Relaxed structures from a DFT study of the reaction O-H* + Si2Cl6 → O-Si(SiCl3)Cl2* + HCl (first ligand exchange; SiCl3 = trichlorosilyl) on β-Si3N4(0001) with 6.0 OH and 6.0 NH per nm²

They can include metastable forms, forms that only their symmetry keeps from distorting, and reference structures, such as a clean host or a free molecule. Many lattices were held, and may come from another functional. Learned potentials proposed many of the starting structures, and made any amorphous part.

A slab (6 Cl, 36 H, 60 N, 9 O and 47 Si atoms), relaxed in r2SCAN+rVV10 with the first 60 atoms held:
158
Lattice="13.1581 0 0 -6.5791 11.3953 0 0 0 27.5" pbc="T T F"
H 10.907 0.976 6
H 6.859 1.361 6
H 1.971 1.461 6
H 4.328 4.775 6
H 0.28 5.159 6
H 8.55 5.26 6
H -2.251 8.573 6
H 6.859 8.958 6
H 1.971 9.058 6
H 4.546 1.866 6.36
H -0.657 2.727 6.36
H 9.269 3.005 6.359
H -2.033 5.664 6.36
H 5.922 6.525 6.36
H 2.689 6.803 6.359
H 4.546 9.463 6.36
H -0.657 10.323 6.36
H -3.89 10.602 6.359
N 8.772 0 7.197
Si 10.487 0.212 7.197
Si 7.731 1.379 7.197
Si 1.52 2.207 7.197
N -0.203 2.392 7.197
N 4.609 2.426 7.197
N 8.752 2.779 7.197
N 2.193 3.798 7.197
Si 3.908 4.011 7.197
Si 1.152 5.177 7.197
Si 8.099 6.006 7.197
N -1.97 6.225 7.197
N 6.376 6.191 7.197
N 2.173 6.577 7.197
N -4.386 7.597 7.197
Si -2.672 7.809 7.197
Si 7.731 8.975 7.197
Si 1.52 9.804 7.197
N -0.203 9.989 7.197
N 4.609 10.023 7.197
N -4.406 10.375 7.197
N 4.386 0 8.649
N 10.985 1.02 8.649
N 1.97 1.372 8.649
N 6.783 1.406 8.649
Si 5.059 1.591 8.649
Si -1.152 2.42 8.649
Si 9.251 3.586 8.649
N -2.193 3.799 8.649
N 4.406 4.818 8.649
N 0.203 5.205 8.649
N 8.549 5.171 8.649
Si -1.52 5.389 8.649
Si 5.427 6.218 8.649
Si 2.672 7.384 8.649
N 4.386 7.597 8.649
N -2.173 8.617 8.649
N 1.97 8.969 8.649
N 6.782 9.003 8.649
Si 5.059 9.188 8.649
Si -1.152 10.017 8.649
Si -3.908 11.183 8.649
N 8.772 0 10.118
Si 10.492 0.198 10.097
Si 7.739 1.39 10.099
Si 1.505 2.209 10.097
N -0.221 2.396 10.098
N 4.615 2.408 10.1
N 8.763 2.791 10.099
N 2.193 3.798 10.118
Si 3.914 3.996 10.096
Si 1.162 5.189 10.097
Si 8.084 6.008 10.097
N -1.966 6.207 10.098
N 6.359 6.197 10.098
N 2.186 6.59 10.099
N -4.385 7.597 10.119
Si -2.665 7.795 10.097
Si 7.741 8.988 10.098
Si 1.504 9.806 10.098
N -0.221 9.995 10.1
N 4.615 10.005 10.1
N -4.392 10.389 10.1
N 10.995 0.994 11.548
N 1.942 1.377 11.548
N 4.417 4.795 11.544
N 0.219 5.225 11.547
N 8.52 5.174 11.547
N -2.161 8.591 11.547
N 1.942 8.974 11.549
N 6.801 9.025 11.55
N 6.799 1.428 11.551
Si 5.079 1.59 11.567
Si -1.166 2.404 11.56
Si 9.242 3.604 11.562
Si -1.501 5.381 11.559
Si 5.414 6.205 11.561
Si 2.664 7.404 11.563
Si 5.08 9.186 11.564
Si -1.165 10.004 11.564
Si -3.913 11.203 11.564
N 4.386 0.002 11.663
N 10.963 3.796 11.657
N 4.386 7.598 11.662
Si 10.47 0.223 13.016
Si 7.73 1.36 13.019
Si 1.533 2.22 13.013
N -0.169 2.421 12.965
N 4.568 2.451 12.969
N 8.755 2.735 12.97
Si 3.889 4.025 13.011
Si 1.149 5.159 13.015
Si 8.118 6.017 13.014
N -2.015 6.234 12.961
N 6.415 6.223 12.966
N 2.176 6.533 12.968
Si -2.684 7.812 13.011
Si 7.735 8.957 13.016
Si 1.537 9.816 13.016
N -0.167 10.018 12.971
N 4.572 10.044 12.969
N -4.4 10.333 12.969
N 8.773 0.001 13.14
N 2.192 3.801 13.143
N -4.382 7.597 13.141
H 9.527 2.642 13.633
H -0.476 3.133 13.631
H -2.479 5.615 13.627
H 2.948 6.437 13.63
H 6.115 6.945 13.624
H 4.11 9.422 13.636
H -3.636 10.255 13.643
H -0.475 10.728 13.639
H 4.125 1.831 13.65
H 1.862 0.433 14.239
H 11.846 1.4 14.249
H 8.448 4.236 14.246
H 5.268 5.238 14.199
H 1.871 8.036 14.249
H -1.288 8.979 14.221
O 10.926 1.092 14.32
O 6.762 1.308 14.333
O 2.042 1.386 14.319
H 6.042 1.958 14.31
O 4.35 4.926 14.294
O 0.17 5.117 14.32
O 8.642 5.186 14.318
H -0.557 5.758 14.252
O -2.202 8.659 14.317
O 6.756 8.911 14.322
O 2.063 8.987 14.319
H 6.033 9.558 14.26
Cl -2.605 10.948 16.242
Cl 4.04 2.865 16.603
Si 3.433 1.116 17.439
Cl 1.419 1.114 17.695
Cl 6.508 0.952 19.19
Si 4.501 0.851 19.488
Cl -2.563 10.441 20.282
Cl 3.919 2.332 20.752

A slab (6 Cl, 36 H, 60 N, 9 O and 47 Si atoms), relaxed in r2SCAN+rVV10 with the first 60 atoms held:
158
Lattice="13.1581 0 0 -6.5791 11.3953 0 0 0 27.5" pbc="T T F"
H 10.907 0.976 6
H 6.859 1.361 6
H 1.971 1.461 6
H 4.328 4.775 6
H 0.28 5.159 6
H 8.55 5.26 6
H -2.251 8.573 6
H 6.859 8.958 6
H 1.971 9.058 6
H 4.546 1.866 6.36
H -0.657 2.727 6.36
H 9.269 3.005 6.359
H -2.033 5.664 6.36
H 5.922 6.525 6.36
H 2.689 6.803 6.359
H 4.546 9.463 6.36
H -0.657 10.323 6.36
H -3.89 10.602 6.359
N 8.772 0 7.197
Si 10.487 0.212 7.197
Si 7.731 1.379 7.197
Si 1.52 2.207 7.197
N -0.203 2.392 7.197
N 4.609 2.426 7.197
N 8.752 2.779 7.197
N 2.193 3.798 7.197
Si 3.908 4.011 7.197
Si 1.152 5.177 7.197
Si 8.099 6.006 7.197
N -1.97 6.225 7.197
N 6.376 6.191 7.197
N 2.173 6.577 7.197
N -4.386 7.597 7.197
Si -2.672 7.809 7.197
Si 7.731 8.975 7.197
Si 1.52 9.804 7.197
N -0.203 9.989 7.197
N 4.609 10.023 7.197
N -4.406 10.375 7.197
N 4.386 0 8.649
N 10.985 1.02 8.649
N 1.97 1.372 8.649
N 6.783 1.406 8.649
Si 5.059 1.591 8.649
Si -1.152 2.42 8.649
Si 9.251 3.586 8.649
N -2.193 3.799 8.649
N 4.406 4.818 8.649
N 0.203 5.205 8.649
N 8.549 5.171 8.649
Si -1.52 5.389 8.649
Si 5.427 6.218 8.649
Si 2.672 7.384 8.649
N 4.386 7.597 8.649
N -2.173 8.617 8.649
N 1.97 8.969 8.649
N 6.782 9.003 8.649
Si 5.059 9.188 8.649
Si -1.152 10.017 8.649
Si -3.908 11.183 8.649
Si 10.496 0.197 10.097
Si 7.741 1.385 10.097
Si 1.51 2.211 10.1
N -0.218 2.392 10.099
N 4.616 2.418 10.099
N 8.764 2.788 10.099
N 2.189 3.802 10.114
Si 3.908 4.004 10.093
Si 1.159 5.192 10.097
Si 8.084 6.008 10.097
N -1.967 6.205 10.097
N 6.359 6.193 10.096
N 2.18 6.595 10.099
N -4.383 7.594 10.116
Si -2.665 7.795 10.099
Si 7.741 8.984 10.097
Si 1.503 9.805 10.096
N -0.22 9.992 10.098
N 4.618 10.007 10.1
N -4.396 10.39 10.103
N 2.197 11.393 10.121
N 4.382 4.829 11.53
N 0.217 5.23 11.548
N 8.519 5.168 11.547
N 1.943 8.975 11.549
N 6.798 8.987 11.541
N 4.39 0.004 11.647
N 11 0.993 11.55
N 1.969 1.394 11.554
N 6.801 1.406 11.552
Si 5.075 1.594 11.562
Si -1.154 2.402 11.565
Si 9.246 3.603 11.56
Si -1.505 5.383 11.56
Si 5.411 6.212 11.555
Si 2.665 7.405 11.561
N -2.164 8.59 11.55
Si 5.088 9.182 11.56
Si -1.173 10.005 11.559
Si -3.914 11.204 11.571
N 10.968 3.791 11.663
N 4.383 7.603 11.66
N 4.602 2.498 12.926
N -4.448 10.339 12.934
Si 10.483 0.215 13.012
Si 7.736 1.354 12.997
Si 1.563 2.223 13.018
N -0.148 2.414 12.966
N 8.762 2.727 12.97
Si 3.898 4.037 12.998
Si 1.148 5.169 13.014
Si 8.11 6.013 13.013
N -2.027 6.236 12.958
N 6.405 6.214 12.965
N 2.172 6.547 12.974
Si -2.695 7.823 13.02
Si 7.734 8.959 13.014
Si 1.536 9.814 13.012
N -0.167 10.015 12.962
N 4.58 10.039 12.967
N 2.198 3.818 13.148
N 8.767 7.591 13.145
N 2.204 11.393 13.153
H 9.548 2.622 13.614
H -0.458 3.127 13.628
H -2.496 5.615 13.619
H 2.952 6.439 13.626
H 6.109 6.942 13.618
H 4.128 9.414 13.635
H -0.506 10.709 13.628
H 4.832 2.046 13.805
H -4.079 10.695 13.81
H 11.859 1.384 14.247
H 8.439 4.215 14.201
H 5.277 5.211 14.211
H -0.577 5.755 14.224
H 1.868 8.038 14.243
H -1.27 8.943 14.224
O 10.935 1.085 14.322
O 6.709 1.331 14.288
O 2.021 1.363 14.34
O 4.358 4.899 14.311
O 0.164 5.13 14.318
O 8.622 5.165 14.312
O -2.181 8.622 14.342
O 6.76 8.91 14.326
O 2.046 8.992 14.33
H 6.06 9.581 14.273
H 2.461 1.893 15.013
H 7.128 1.028 15.106
Cl -2.387 10.817 16.382
Cl 4.455 2.717 16.595
Cl 8.072 0.175 17.031
Si 4.598 0.966 17.632
Si 6.744 0.684 18.506
Cl 3.278 0.998 19.173
Cl 7.366 2.396 19.396
Cl 0.109 10.565 19.854

A slab (6 Cl, 36 H, 60 N, 9 O and 47 Si atoms), relaxed in r2SCAN+rVV10 with the first 60 atoms held:
158
Lattice="13.1581 0 0 -6.5791 11.3953 0 0 0 27.5" pbc="T T F"
H 10.907 0.976 6
H 6.859 1.361 6
H 1.971 1.461 6
H 4.328 4.775 6
H 0.28 5.159 6
H 8.55 5.26 6
H -2.251 8.573 6
H 6.859 8.958 6
H 1.971 9.058 6
H 4.546 1.866 6.36
H -0.657 2.727 6.36
H 9.269 3.005 6.359
H -2.033 5.664 6.36
H 5.922 6.525 6.36
H 2.689 6.803 6.359
H 4.546 9.463 6.36
H -0.657 10.323 6.36
H -3.89 10.602 6.359
N 8.772 0 7.197
Si 10.487 0.212 7.197
Si 7.731 1.379 7.197
Si 1.52 2.207 7.197
N -0.203 2.392 7.197
N 4.609 2.426 7.197
N 8.752 2.779 7.197
N 2.193 3.798 7.197
Si 3.908 4.011 7.197
Si 1.152 5.177 7.197
Si 8.099 6.006 7.197
N -1.97 6.225 7.197
N 6.376 6.191 7.197
N 2.173 6.577 7.197
N -4.386 7.597 7.197
Si -2.672 7.809 7.197
Si 7.731 8.975 7.197
Si 1.52 9.804 7.197
N -0.203 9.989 7.197
N 4.609 10.023 7.197
N -4.406 10.375 7.197
N 4.386 0 8.649
N 10.985 1.02 8.649
N 1.97 1.372 8.649
N 6.783 1.406 8.649
Si 5.059 1.591 8.649
Si -1.152 2.42 8.649
Si 9.251 3.586 8.649
N -2.193 3.799 8.649
N 4.406 4.818 8.649
N 0.203 5.205 8.649
N 8.549 5.171 8.649
Si -1.52 5.389 8.649
Si 5.427 6.218 8.649
Si 2.672 7.384 8.649
N 4.386 7.597 8.649
N -2.173 8.617 8.649
N 1.97 8.969 8.649
N 6.782 9.003 8.649
Si 5.059 9.188 8.649
Si -1.152 10.017 8.649
Si -3.908 11.183 8.649
Si 10.489 0.202 10.097
Si 7.74 1.39 10.097
Si 1.503 2.21 10.095
N -0.221 2.398 10.098
N 4.612 2.407 10.099
N 8.762 2.793 10.098
N 2.193 3.799 10.12
Si 3.913 3.996 10.097
Si 1.164 5.192 10.098
Si 8.086 6.007 10.095
N -1.962 6.208 10.099
N 6.361 6.193 10.097
N 2.19 6.591 10.101
N -4.382 7.595 10.12
Si -2.662 7.795 10.097
Si 7.741 8.982 10.098
Si 1.505 9.804 10.1
N -0.221 9.994 10.098
N 4.619 10.011 10.1
N -4.395 10.386 10.101
N 2.19 11.394 10.116
N 10.968 1.018 11.538
N 1.941 1.375 11.544
N 6.798 1.431 11.548
N 4.419 4.79 11.548
N 0.225 5.229 11.55
N 8.526 5.174 11.545
N -2.157 8.592 11.549
Si 5.078 1.587 11.563
Si -1.171 2.406 11.558
Si 9.246 3.603 11.56
Si -1.495 5.385 11.561
Si 5.414 6.203 11.557
Si 2.672 7.408 11.566
N 1.945 8.973 11.551
N 6.803 9.003 11.555
Si 5.078 9.192 11.567
Si -1.158 10.005 11.564
Si -3.914 11.201 11.563
N -2.193 3.803 11.657
N 4.394 7.597 11.656
N -2.194 11.394 11.663
N 4.591 10.083 12.928
Si 10.471 0.228 13.011
Si 7.732 1.364 13.014
Si 1.529 2.223 13.004
N -0.17 2.425 12.958
N 4.566 2.442 12.969
N 8.755 2.743 12.971
Si 3.892 4.019 13.015
Si 1.157 5.161 13.016
Si 8.121 6.013 13.008
N -2.002 6.239 12.97
N 6.416 6.212 12.962
N 2.188 6.53 12.967
Si -2.674 7.814 13.012
Si 7.737 8.95 13.004
Si 1.553 9.816 13.026
N -0.159 10.022 12.966
N -4.4 10.328 12.977
N 8.772 0.009 13.139
N 2.194 3.798 13.146
N -4.372 7.593 13.142
H 4.108 1.819 13.636
H 9.532 2.638 13.626
H -0.485 3.124 13.632
H -2.473 5.617 13.63
H 2.951 6.455 13.641
H 6.098 6.928 13.615
H -3.615 10.229 13.626
H -0.464 10.739 13.627
H 4.602 9.555 13.794
H 1.854 0.417 14.173
H 8.457 4.237 14.24
H 5.277 5.19 14.229
H -0.551 5.761 14.243
H -1.313 9.01 14.245
O 10.916 1.096 14.322
O 6.756 1.329 14.322
O 2.04 1.368 14.295
H 11.848 1.362 14.281
H 6.023 1.964 14.252
O 4.359 4.884 14.32
O 0.179 5.124 14.324
O 8.638 5.19 14.321
H 1.843 8.04 14.269
O -2.226 8.68 14.322
O 6.707 8.898 14.291
O 2.027 8.99 14.346
H 7.145 8.723 15.132
Cl 4.405 0.162 16.173
Cl -5.414 10.987 16.811
Cl 2.471 2.629 17.33
Si 2.83 0.638 17.379
Cl -2.916 9.347 19.534
Si -3.21 11.359 19.539
Cl 5.066 0.902 20.145
Cl 1.841 0.428 20.795

A slab (6 Cl, 36 H, 60 N, 9 O and 47 Si atoms), relaxed in r2SCAN+rVV10 with the first 60 atoms held:
158
Lattice="13.1581 0 0 -6.5791 11.3953 0 0 0 27.5" pbc="T T F"
H 10.907 0.976 6
H 6.859 1.361 6
H 1.971 1.461 6
H 4.328 4.775 6
H 0.28 5.159 6
H 8.55 5.26 6
H -2.251 8.573 6
H 6.859 8.958 6
H 1.971 9.058 6
H 4.546 1.866 6.36
H -0.657 2.727 6.36
H 9.268 3.005 6.359
H -2.033 5.664 6.36
H 5.922 6.525 6.36
H 2.69 6.803 6.359
H 4.546 9.463 6.36
H -0.657 10.323 6.36
H -3.89 10.602 6.359
N 8.772 0 7.197
Si 10.487 0.212 7.197
Si 7.731 1.378 7.197
Si 1.52 2.207 7.197
N -0.203 2.392 7.197
N 4.609 2.426 7.197
N 8.752 2.779 7.197
N 2.193 3.798 7.197
Si 3.908 4.011 7.197
Si 1.152 5.177 7.197
Si 8.099 6.006 7.197
N -1.97 6.225 7.197
N 6.376 6.19 7.197
N 2.173 6.577 7.197
N -4.386 7.597 7.197
Si -2.672 7.809 7.197
Si 7.731 8.975 7.197
Si 1.52 9.804 7.197
N -0.203 9.989 7.197
N 4.609 10.023 7.197
N -4.406 10.375 7.197
N 4.386 0 8.649
N 10.985 1.02 8.649
N 1.97 1.372 8.649
N 6.782 1.406 8.649
Si 5.059 1.591 8.649
Si -1.152 2.42 8.649
Si 9.251 3.586 8.649
N -2.193 3.798 8.649
N 4.406 4.818 8.649
N 0.203 5.205 8.649
N 8.549 5.171 8.649
Si -1.52 5.39 8.649
Si 5.427 6.218 8.649
Si 2.672 7.384 8.649
N 4.386 7.597 8.649
N -2.173 8.617 8.649
N 1.97 8.969 8.649
N 6.782 9.003 8.649
Si 5.059 9.188 8.649
Si -1.152 10.017 8.649
Si -3.908 11.183 8.649
N 8.771 0 10.118
Si 10.491 0.199 10.098
Si 7.738 1.39 10.098
Si 1.504 2.209 10.099
N -0.221 2.395 10.1
N 4.613 2.408 10.1
N 8.764 2.79 10.099
N 2.193 3.798 10.121
Si 3.913 3.996 10.097
Si 1.161 5.189 10.098
Si 8.084 6.008 10.097
N -1.966 6.206 10.099
N 6.359 6.196 10.098
N 2.187 6.589 10.099
N -4.385 7.597 10.119
Si -2.665 7.795 10.097
Si 7.741 8.988 10.097
Si 1.504 9.807 10.097
N -0.222 9.996 10.1
N 4.615 10.007 10.1
N -4.393 10.39 10.101
N 10.993 0.994 11.549
N 6.797 1.427 11.55
N 4.415 4.796 11.544
N 0.219 5.226 11.547
N 8.522 5.173 11.547
N -2.162 8.592 11.548
N 1.943 8.973 11.548
N 6.801 9.026 11.546
N 1.944 1.378 11.552
Si 5.077 1.591 11.567
Si -1.165 2.402 11.565
Si 9.242 3.602 11.563
Si -1.501 5.38 11.559
Si 5.414 6.205 11.56
Si 2.666 7.405 11.562
Si 5.08 9.187 11.564
Si -1.165 10.004 11.565
Si -3.915 11.202 11.567
N 4.385 0.002 11.666
N 10.963 3.794 11.659
N 4.387 7.6 11.662
Si 10.468 0.225 13.016
Si 7.728 1.359 13.017
Si 1.534 2.223 13.017
N -0.165 2.418 12.965
N 4.568 2.455 12.968
N 8.752 2.735 12.97
Si 3.889 4.029 13.013
Si 1.149 5.163 13.015
Si 8.118 6.014 13.013
N -2.015 6.235 12.962
N 6.415 6.22 12.965
N 2.179 6.534 12.964
Si -2.685 7.812 13.011
Si 7.733 8.951 13.012
Si 1.536 9.815 13.014
N -0.168 10.015 12.972
N 4.573 10.046 12.972
N -4.404 10.331 12.974
N 8.77 0 13.133
N -4.382 7.595 13.139
N 2.192 3.804 13.155
H 9.523 2.642 13.634
H -2.481 5.614 13.626
H 2.951 6.438 13.627
H 6.12 6.948 13.619
H 4.102 9.425 13.633
H -3.636 10.243 13.643
H -0.473 10.727 13.639
H 4.13 1.834 13.651
H -0.492 3.095 13.655
H 1.876 0.422 14.214
H 8.447 4.236 14.25
H 5.271 5.245 14.19
H -0.566 5.788 14.218
H -1.296 8.983 14.228
H 6.016 9.534 14.231
O 10.891 1.096 14.331
O 6.761 1.303 14.331
O 2.052 1.376 14.318
H 6.045 1.958 14.314
O 4.355 4.929 14.293
O 0.164 5.152 14.315
O 8.642 5.186 14.318
H 1.872 8.038 14.253
O -2.21 8.661 14.318
O 6.737 8.885 14.303
O 2.066 8.989 14.318
H 11.828 1.342 14.354
Cl -2.694 10.949 16.295
Cl 4.136 2.861 16.594
Cl 0.312 3.065 16.627
Cl 6.712 11.136 16.577
Si 3.325 1.18 17.395
Si 0.978 1.353 17.494
Cl 4.046 0.936 19.28
Cl 0.406 1.352 19.445

A slab (6 Cl, 36 H, 60 N, 9 O and 47 Si atoms), relaxed in r2SCAN+rVV10 with the first 60 atoms held:
158
Lattice="13.1581 0 0 -6.5791 11.3953 0 0 0 27.5" pbc="T T F"
H 10.907 0.976 6
H 6.859 1.361 6
H 1.971 1.461 6
H 4.328 4.775 6
H 0.28 5.159 6
H 8.55 5.26 6
H -2.251 8.573 6
H 6.859 8.958 6
H 1.971 9.058 6
H 4.546 1.866 6.36
H -0.657 2.727 6.36
H 9.269 3.005 6.359
H -2.033 5.664 6.36
H 5.922 6.525 6.36
H 2.689 6.803 6.359
H 4.546 9.463 6.36
H -0.657 10.323 6.36
H -3.89 10.602 6.359
N 8.772 0 7.197
Si 10.487 0.212 7.197
Si 7.731 1.379 7.197
Si 1.52 2.207 7.197
N -0.203 2.392 7.197
N 4.609 2.426 7.197
N 8.752 2.779 7.197
N 2.193 3.798 7.197
Si 3.908 4.011 7.197
Si 1.152 5.177 7.197
Si 8.099 6.006 7.197
N -1.97 6.225 7.197
N 6.376 6.191 7.197
N 2.173 6.577 7.197
N -4.386 7.597 7.197
Si -2.672 7.809 7.197
Si 7.731 8.975 7.197
Si 1.52 9.804 7.197
N -0.203 9.989 7.197
N 4.609 10.023 7.197
N -4.406 10.375 7.197
N 4.386 0 8.649
N 10.985 1.02 8.649
N 1.97 1.372 8.649
N 6.783 1.406 8.649
Si 5.059 1.591 8.649
Si -1.152 2.42 8.649
Si 9.251 3.586 8.649
N -2.193 3.799 8.649
N 4.406 4.818 8.649
N 0.203 5.205 8.649
N 8.549 5.171 8.649
Si -1.52 5.389 8.649
Si 5.427 6.218 8.649
Si 2.672 7.384 8.649
N 4.386 7.597 8.649
N -2.173 8.617 8.649
N 1.97 8.969 8.649
N 6.782 9.003 8.649
Si 5.059 9.188 8.649
Si -1.152 10.017 8.649
Si -3.908 11.183 8.649
Si 10.484 0.205 10.096
Si 7.741 1.387 10.096
Si 1.501 2.211 10.097
N -0.22 2.387 10.103
N 4.608 2.41 10.099
N 8.761 2.789 10.096
N 2.192 3.794 10.122
Si 3.911 4.005 10.1
Si 1.161 5.191 10.099
Si 8.09 6.004 10.092
N -1.957 6.21 10.104
N 6.366 6.201 10.095
N 2.187 6.588 10.096
N -4.383 7.596 10.106
Si -2.664 7.792 10.093
Si 7.734 8.971 10.096
Si 1.506 9.807 10.096
N -0.223 9.997 10.098
N 4.621 10.016 10.099
N -4.393 10.381 10.112
N 2.188 11.393 10.099
N 10.952 1.021 11.535
N 6.793 1.417 11.541
N 4.4 4.827 11.542
N 0.222 5.225 11.547
N 8.563 5.178 11.527
N -2.183 8.614 11.541
N 1.94 8.973 11.54
N 6.792 9 11.545
Si -3.892 11.221 11.531
N 1.955 1.372 11.562
Si 5.084 1.605 11.566
Si -1.166 2.393 11.572
Si 9.25 3.596 11.561
Si -1.495 5.376 11.567
Si 5.422 6.225 11.559
Si 2.667 7.41 11.559
Si 5.064 9.204 11.574
Si -1.151 10.003 11.567
N 4.385 0 11.686
N -2.189 3.793 11.666
N 4.384 7.611 11.651
N -0.142 2.384 12.94
N 4.583 2.489 12.939
N 6.456 6.234 12.913
N 4.599 10.104 12.947
Si 10.454 0.245 13.012
Si 7.72 1.36 13.012
Si 1.541 2.255 13.005
N 8.729 2.748 12.972
Si 3.902 4.053 13.002
Si 1.147 5.172 13.016
Si 8.133 5.996 12.993
N -1.975 6.249 12.974
N 2.169 6.547 12.958
Si -2.664 7.808 12.999
Si 7.645 8.815 13.024
Si 1.549 9.813 13.013
N -0.166 10 12.972
N -4.471 10.336 13.043
N 8.754 0.003 13.083
N 2.201 3.819 13.127
N -4.354 7.581 13.082
H 9.491 2.659 13.647
H 2.928 6.486 13.637
H -0.462 10.716 13.639
H -4.99 11.041 13.591
H 4.308 1.895 13.716
H -2.416 5.633 13.659
H -3.655 10.146 13.652
H -0.595 2.759 13.77
H 5.966 6.32 13.798
H 4.486 9.524 13.774
O 6.776 1.248 14.339
O 10.812 1.181 14.292
O 2.065 1.374 14.283
H 8.44 4.258 14.28
O 4.377 4.987 14.267
O 8.65 5.206 14.319
H 1.844 8.064 14.298
O -2.282 8.731 14.291
O 6.735 8.823 14.347
O 2.052 9.01 14.336
H -1.364 9.051 14.262
O 0.227 5.131 14.355
H -0.486 5.784 14.366
H 6.164 1.964 14.545
H 11.592 0.946 14.837
H 6.658 9.634 14.897
H 4.141 4.602 15.126
Cl 0.008 0.052 15.876
Si 2.143 1.308 15.926
Cl 4.03 2.437 16.151
Cl -3.576 10.935 16.525
Cl -0.993 3.148 16.676
Si 0.911 2.764 17.319
Cl 1.793 4.594 17.533
Cl 0.834 1.861 19.138

A slab (5 Cl, 35 H, 60 N, 9 O and 47 Si atoms), relaxed in r2SCAN+rVV10 with the first 60 atoms held:
156
Lattice="13.1581 0 0 -6.5791 11.3953 0 0 0 27.5" pbc="T T F"
H 10.907 0.976 6
H 6.859 1.361 6
H 1.971 1.461 6
H 4.328 4.775 6
H 0.28 5.159 6
H 8.55 5.26 6
H -2.251 8.573 6
H 6.859 8.958 6
H 1.971 9.058 6
H 4.546 1.866 6.36
H -0.657 2.727 6.36
H 9.269 3.005 6.359
H -2.033 5.664 6.36
H 5.922 6.525 6.36
H 2.689 6.803 6.359
H 4.546 9.463 6.36
H -0.657 10.323 6.36
H -3.89 10.602 6.359
N 8.772 0 7.197
Si 10.487 0.212 7.197
Si 7.731 1.379 7.197
Si 1.52 2.207 7.197
N -0.203 2.392 7.197
N 4.609 2.426 7.197
N 8.752 2.779 7.197
N 2.193 3.798 7.197
Si 3.908 4.011 7.197
Si 1.152 5.177 7.197
Si 8.099 6.006 7.197
N -1.97 6.225 7.197
N 6.376 6.191 7.197
N 2.173 6.577 7.197
N -4.386 7.597 7.197
Si -2.672 7.809 7.197
Si 7.731 8.975 7.197
Si 1.52 9.804 7.197
N -0.203 9.989 7.197
N 4.609 10.023 7.197
N -4.406 10.375 7.197
N 4.386 0 8.649
N 10.985 1.02 8.649
N 1.97 1.372 8.649
N 6.783 1.406 8.649
Si 5.059 1.591 8.649
Si -1.152 2.42 8.649
Si 9.251 3.586 8.649
N -2.193 3.799 8.649
N 4.406 4.818 8.649
N 0.203 5.205 8.649
N 8.549 5.171 8.649
Si -1.52 5.389 8.649
Si 5.427 6.218 8.649
Si 2.672 7.384 8.649
N 4.386 7.597 8.649
N -2.173 8.617 8.649
N 1.97 8.969 8.649
N 6.782 9.003 8.649
Si 5.059 9.188 8.649
Si -1.152 10.017 8.649
Si -3.908 11.183 8.649
N 8.772 -0.001 10.118
Si 10.493 0.197 10.096
Si 7.741 1.389 10.096
Si 1.508 2.209 10.102
N -0.219 2.393 10.103
N 4.612 2.41 10.097
N 8.766 2.789 10.098
N 2.192 3.799 10.121
Si 3.912 3.998 10.095
Si 1.161 5.191 10.096
Si 8.084 6.008 10.097
N -1.968 6.206 10.096
N 6.358 6.192 10.099
N 2.187 6.59 10.099
N -4.384 7.596 10.117
Si -2.665 7.796 10.098
Si 7.74 8.986 10.096
Si 1.502 9.806 10.097
N -0.223 9.997 10.101
N 4.615 10.006 10.099
N -4.399 10.394 10.101
N 10.994 0.994 11.547
N 6.798 1.425 11.546
N 4.41 4.799 11.544
N 0.217 5.229 11.544
N 8.52 5.17 11.546
N -2.162 8.591 11.548
N 1.94 8.973 11.547
N 6.796 9.001 11.538
N 1.952 1.384 11.567
Si 5.077 1.587 11.557
Si -1.166 2.402 11.564
Si 9.243 3.602 11.561
Si -1.506 5.385 11.559
Si 5.415 6.206 11.562
Si 2.667 7.406 11.56
Si 5.082 9.184 11.563
Si -1.17 10.004 11.566
Si -3.921 11.194 11.574
N 4.381 0.003 11.664
N 10.965 3.795 11.66
N 4.386 7.598 11.662
N -4.435 10.317 12.942
Si 10.465 0.221 13.011
Si 7.73 1.357 13.011
Si 1.527 2.23 13.011
N -0.172 2.42 12.979
N 4.567 2.459 12.951
N 8.756 2.732 12.966
Si 3.886 4.03 13.008
Si 1.144 5.174 13.011
Si 8.114 6.008 13.016
N -2.022 6.24 12.96
N 6.409 6.208 12.97
N 2.181 6.537 12.966
Si -2.694 7.824 13.017
Si 7.726 8.944 13.008
Si 1.534 9.814 13.014
N -0.168 10.018 12.968
N 4.57 10.047 12.964
N 2.185 3.811 13.145
N 8.77 7.586 13.142
N 2.19 11.394 13.134
H 9.529 2.632 13.627
H -0.481 3.141 13.634
H -2.496 5.619 13.619
H 2.951 6.443 13.63
H 6.112 6.932 13.628
H 4.127 9.424 13.64
H -0.481 10.719 13.641
H 4.212 1.832 13.668
H -3.836 10.441 13.752
H 8.455 4.222 14.235
H 5.254 5.207 14.246
H -0.59 5.784 14.185
H -1.289 8.968 14.243
O 10.898 1.105 14.315
O 6.767 1.31 14.329
O 2.011 1.389 14.346
H 11.824 1.392 14.273
H 6.078 1.99 14.329
O 4.336 4.893 14.319
O 0.148 5.157 14.301
O 8.64 5.173 14.317
H 1.868 8.038 14.251
O -2.205 8.655 14.329
O 6.734 8.862 14.302
O 2.06 8.988 14.32
H 6.051 9.55 14.296
Si 2.147 1.562 15.954
Cl 4.136 1.79 16.387
Cl 1.104 3.182 16.595
Cl -4.175 9.459 16.689
Cl 5.955 10.899 16.794
Si -5.211 11.131 17.166
Cl 1.623 0.158 19.138
